Calculations on F at the Σ5 (210)[001] symmetric tilt grain boundary in bcc W (1.11 solute atoms per nm²) with r2SCAN (remark: this method missed its lab check) yield a segregation energy at the most stable site, relative to the most stable site in bulk W (negative = bound) of -3.45 eV.